When Pd2Zn3In (space group P6/mmm) is calculated with r²SCAN, the bulk modulus is 116 GPa. When Tl2Sc2SnSe6 (space group C2/m) is calculated with r2SCAN+rVV10 shifted to the HSE06 gap, the static refractive index n(0) is 2.97, the electronic contribution to the dielectric constant is 8.82, the refractive index at a wavelength of 589 nm is 3.10, the long-wavelength birefringence is 0.089, the optical birefringence at 589 nm is 0.473 and the direct optical absorption onset E_onset at 1 μm⁻¹ is 1.37 eV. When Sr2In7Sn (space group P-4m2) is calculated with r²SCAN, the resistivity–mean free path product along the worst axis is 105 ×10⁻¹⁶ Ω m². When ordered In0.4Ga0.6 (space group Fdd2) is calculated with r²SCAN, the real relative permittivity (n² − k²) at 633 nm is -41 and the Im(ε) at 633 nm is 28. We ran r2SCAN+rVV10 on Cs3La2Br9 (space group R-3c) and found that its distance between the nearest lanthanum and bromine atoms is 2.84 Å and its distance between the nearest cesium and bromine atoms is 3.76 Å. When α'-Sr2SiO4 (space group Pnma) is calculated with GW (G0W0@r2SCAN), the computed smallest valence-to-conduction band separation at the same k-point is 7.41 eV, the Z(VBM) is 0.79, the Z factor at the conduction band edge is 0.86, the computed Eg (with SOC) is 7.41 eV and the computed direct gap Eg,dir with spin-orbit coupling included is 7.41 eV. When BaCaF5 (space group Pmmm) is calculated with HSE, the computed band gap in one spin channel is 9.79 eV. When CaPd4InSn2 (space group R-3m) is calculated with r²SCAN, the G is 26.2 GPa, the modulus of elasticity is 71.6 GPa, the Poisson's ratio ν is 0.36, the crystallographic density Dx is 9.11 g/cm3, the modulus of hydrostatic compression is 78.1 GPa and the universal anisotropy is 1.2. When AgBi2CuO2S2 (space group P-4m2) is calculated with r2SCAN shifted to the HSE06 gap + SOC, the ordinary index no at 589 nm (E ⊥ c) is 4.07 and the refractive index at 589 nm for light polarized along c is 3.88. We ran r²SCAN on YAg4Zn (space group C2/m) and found that its lightness in the CIE L*a*b* color space is 82, its CIELAB a* is 0.00, its yellowness (b*) is 5 and its colour coordinate C* (CIELAB) is 5. We ran r²SCAN on the 119Sn Mössbauer spectrum of ZrAgSn (space group P63mc) and found that its isomer shift at Sn nuclei (CaSnO3 or SnO2 standard) is 1.60 mm/s, its ΔEQ(Sn) is -0.38 mm/s, its electric field gradient Vzz at Sn is 4.54 ×10²¹ V/m² and its ηQ(Sn) is 0.00. When C14H16N6O4 (space group P21) is calculated with r2SCAN+rVV10, the average atomic basin volume of carbon from Bader analysis is 8.5 Å3, the average atomic basin volume of hydrogen from Bader analysis is 6.5 Å3, the average atomic basin volume of oxygen from Bader analysis is 13.7 Å3 and the average atomic basin volume of nitrogen from Bader analysis is 13.7 Å3. We ran r²SCAN on double half-Heusler Ti2FeNiSb2 and found that its electron band mass is 1.30 mₑ. We ran r²SCAN on PdPtAg4 (space group Pmmm) and found that its Ag–Ag nearest-neighbor distance is 2.81 Å, its Pd–Pd nearest-neighbor distance is 2.83 Å and its Pt–Pt nearest-neighbor distance is 2.83 Å. When Co2NiSi2 (space group P4/mbm) is calculated with r²SCAN, the cell volume per atom is 10.8 Å³/atom. We ran r2SCAN+rVV10 on Ba8PdBi5 (space group I-4) (remark: metallic, and in good metals electrons carry most of the heat) and found that its Pugh's ratio B/G is 2.15, its speed of sound (longitudinal) is 2.61 km/s, its shear-wave speed cs is 1.40 km/s, its mean sound velocity vm is 1.56 km/s, its Debye temperature TD is 135 K and its minimum lattice contribution to the thermal conductivity is 0.25 W/m-K.